MACE-MPA-0 (machine-learned potential) run on Sr2SnPbO6 (P4/mmm) finished: min. optical phonon freq. at Γ (imag. as negative) = -79.37 1/cm
PET-OMat-S (machine-learned potential) run on CdCu₂O₃ (P3m1) finished: min. optical phonon freq. at Γ (imag. as negative) = 38.59 1/cm
DFT-PBEsol run on Bi₄PO₄Cl (C2/m) finished: min. optical phonon freq. at Γ (imag. as negative) = 36.22 1/cm
SevenNet-l3i5 (machine-learned potential) run on LaNbO3 (Pm-3m) finished: min. optical phonon freq. at Γ (imag. as negative) = -61.67 1/cm
DFT-PBEsol run on PdPtBr₄ (Pc) finished: min. optical phonon freq. at Γ (imag. as negative) = 32.27 1/cm
DFT-PBEsol run on 2H-silicon carbide finished: min. optical phonon freq. at Γ (imag. as negative) = 253.4 1/cm, mean high-frequency relative permittivity = 7.128 [experimental value: electronic permittivity 6.84 (2H, along c)]
DFT-PBE run on NaZrS2 (R3m) finished: min. optical phonon freq. at Γ (imag. as negative) = 122.6 1/cm
SevenNet-l3i5 (machine-learned potential) run on CuScO2 (R3m), on the lattice of CuGaO2 finished: min. optical phonon freq. at Γ (imag. as negative) = 86.49 1/cm
PBEsol+U run on MgZnSeTe (Pmm2) finished: min. optical phonon freq. at Γ (imag. as negative) = 53.06 1/cm
MACE-MPA-0 (machine-learned potential) run on HfTi₃Ge₂Si₆ (P2) finished: min. optical phonon freq. at Γ (imag. as negative) = 92.43 1/cm
DFT-PBEsol run on ZnBi₂PbO₆ (R3) finished: min. optical phonon freq. at Γ (imag. as negative) = 84.91 1/cm
MACE-MPA-0 (machine-learned potential) run on cubic K3Sb (Fm-3m), at 1.5 GPa finished: min. optical phonon freq. at Γ (imag. as negative) = 87.34 1/cm
MACE-MPA-0 (machine-learned potential) run on SnPbS2 (P4/mmm) finished: min. optical phonon freq. at Γ (imag. as negative) = -102.8 1/cm
PET-OMAD-S (machine-learned potential) run on MgZnO2 (R-3m), +2% uniaxial strain along [1-100], other dimensions held finished: min. optical phonon freq. at Γ (imag. as negative) = 152.4 1/cm
DFT-PBE run on HgZnSeTe (R3m), -3% strain along the [0001] axis, no transverse cell relaxation finished: min. optical phonon freq. at Γ (imag. as negative) = 28.41 1/cm
PET-MAD-S 1.6 (machine-learned potential) run on HfTiW₂Mo₂ (Imm2) finished: min. optical phonon freq. at Γ (imag. as negative) = 129.6 1/cm